NpLa2S5 [Pnma, #62]
functional: r2SCAN
mean atomic volume: 23.6 A^3/atom

C8H11N5O4 [P-1, #2]
functional: r²SCAN+rVV10
mean atomic volume: 8.8 A^3/atom

U3MgCs2O12 [R-3m, #166]
functional: r2SCAN
mean atomic volume: 18.0 A^3/atom

GaY4CSb [Cmcm, #63]
functional: r2SCAN
mean atomic volume: 25.1 A^3/atom

PaCa2S4 [Pbam, #55]
functional: r2SCAN
mean atomic volume: 24.9 A^3/atom

Cu3Si [Imm2]
functional: r2SCAN
mean atomic volume: 11.7 A^3/atom

Sc2Fe3Ir [P63/mmc]
functional: r2SCAN
mean atomic volume: 15.2 A^3/atom

HgLiN [F-43m, #216]
functional: r2SCAN
mean atomic volume: 13.5 A^3/atom

Sr2ZnInO5 [Cmc21]
functional: r2SCAN
mean atomic volume: 13.6 A^3/atom

Cu2Pd2As [C2/c, #15]
functional: r2SCAN
mean atomic volume: 13.9 A^3/atom

MgLa2Sr [P4mm, #99]
functional: r2SCAN
mean atomic volume: 38.3 A^3/atom

YO2H2F [P21/m, #11]
functional: r2SCAN
mean atomic volume: 9.6 A^3/atom

InScCs2Br6 [R-3, #148]
functional: r²SCAN+rVV10
mean atomic volume: 36.8 A^3/atom

ZnCs2Se2 [Ibam, #72]
functional: r²SCAN+rVV10
mean atomic volume: 34.9 A^3/atom

AlMgCa [Pmmn, #59]
functional: r2SCAN
mean atomic volume: 26.1 A^3/atom

Pd3CoSc4 [P4/mmm, #123]
functional: r2SCAN
mean atomic volume: 17.3 A^3/atom

PrCeO2Te [I4mm, #107]
functional: r2SCAN
mean atomic volume: 21.8 A^3/atom

Bi2In5Mg12 [C2/m, #12]
functional: r2SCAN
mean atomic volume: 24.4 A^3/atom

PtCo3Zr2 [R-3m, #166]
functional: r2SCAN
mean atomic volume: 15.1 A^3/atom

Th2GaTl3Te6 [C2/m, #12]
functional: r²SCAN+rVV10
mean atomic volume: 35.8 A^3/atom

TaPd4Cu [C2/m]
functional: r2SCAN
mean atomic volume: 14.7 A^3/atom

K3P6N11 [P4132, #213]
functional: r2SCAN
mean atomic volume: 14.1 A^3/atom

CoFeTa [Imma, #74]
functional: r2SCAN
mean atomic volume: 13.1 A^3/atom

KTa3O12Te2 [Pbcm, #57]
functional: r2SCAN
mean atomic volume: 14.4 A^3/atom

marsturite (NaCaMn3Si5O15H)
functional: r²SCAN+U
mean atomic volume: 11.2 A^3/atom

FeCu2SbO6 [Ibca, #73]
functional: r²SCAN+U
mean atomic volume: 11.0 A^3/atom

Ga2Zn2Ca3 [Pbcm, #57]
functional: r2SCAN
mean atomic volume: 23.4 A^3/atom

Ta2InSe2S2 [Imm2, #44]
functional: r2SCAN
mean atomic volume: 23.1 A^3/atom

UTlRb2Te4 [P2/m, #10]
functional: r²SCAN+rVV10
mean atomic volume: 38.9 A^3/atom

CdCaNa2As2 [Pmc21, #26]
functional: r2SCAN
mean atomic volume: 23.5 A^3/atom

Pd12La3Ca [P4/mmm, #123]
functional: r2SCAN
mean atomic volume: 18.2 A^3/atom

Pd9ZrMg2 [P4/mmm, #123]
functional: r2SCAN
mean atomic volume: 15.5 A^3/atom